Computed values

Calculations on Cu1 Ge1 La1 in P-6m2 (on the lattice of UCuGe) with HSE yield a calculated band gap of 0.00 eV.
Calculations on Cd4 Se4 Sn1 Te1 in R3m (on the lattice of SnGe4Se4Te) with rev-vdW-DF2 yield a calculated band gap of 0.00 eV.